DFT results

| formula | space group | case | method | remark | result |
|---|---|---|---|---|---|
| Li4HF3 | Pm-3m | +1.5% uniaxial strain along [111], other dimensions held | WC | - | conduction-band effective mass 1.20 mₑ |
| ScNbRu | Pmmm | - | PBEsol | - | V/N 16.7 Å³/atom |
| potassium trichlorocuprate(I) (K2CuCl3) | I4/mmm | - | HSE06 | - | calculated E_g (direct) 3.861 eV; m_h* (harmonic average over directions) 2.608 mₑ |
| Sc4Co2NiZn | R-3m | - | SevenNet-l3i5 (machine-learned potential) | - | V/N 16.3 Å³/atom |
| FeMnO3 | P21/m | at 12 GPa | PBEsol+SOC | - | density of states N(E) averaged over approximately E_F ± 0.2 eV 0.383 states/eV per atom; largest on-site spin moment 3.624 Bohr magnetons; maximum on-site orbital magnetic moment (absolute value) 0.044 Bohr magnetons |
| C18H16S2 | P2_1/c | at a pressure of 4.5 GPa | PBEsol+D3 | - | calculated E_g (direct) 2.442 eV |
| NaMnAsO4 | I-4 | up-up-down spin configuration | HSE06 | - | calculated E_gap 3.43 eV |
| Ti2Ag | I4/mmm | ε_[100] = -0.75%, uniaxial | WC | - | V/N 16.6 Å³/atom |
| HfMn2Sb2 | I4/mmm | - | HSE06 | - | lowest zone-centre optic mode frequency (negative when imaginary) 60.96 cm⁻¹ |
| TiNi5 | Cmmm | +1.5% biaxial strain parallel to (001) | LDA | - | calculated E_gap 0.00 eV |
| Cu3O2 | R-3m | - | LDA | doubtful: it includes the strain energy of another functional's geometry | heat of formation -0.52 eV atom⁻¹ |
| scheelite-type potassium tetraoxotechnetate(VII) | - | - | HSE06 | - | calculated E_gap 4.79 eV |
| Li2HgBr4 | I-4 | - | r2SCAN | - | calculated E_gap 2.88 eV |
| ordered CuSn0.5Si0.5F6 | P-1 | - | PBEsol | - | largest on-site spin moment 0.787 Bohr magnetons |
| RaSr2RhO5 | Immm | - | PET-MAD-S 1.6 (machine-learned potential) | - | arithmetic mean of the Voigt and Reuss shear moduli 55.70 GPa; VRH-averaged elastic modulus E 139.0 GPa; ν (Hill average) 0.248; polycrystalline longitudinal elastic wave velocity v_l 4.869 km/s; S-wave velocity of the polycrystalline material 2.819 km/s; Θ_D (elastic) 374.6 K |
| CrRu3 | Pm-3m | - | BEEF-vdW | - | calculated E_gap 0.00 eV |